At the WC level, 4H-ZnS (#186) (+0.8% uniaxial strain along [0001]) shows a total energy per atom referenced to zero strain of 0.521 meV/atom and a σ (uniaxial, tension positive) of 1.043 GPa.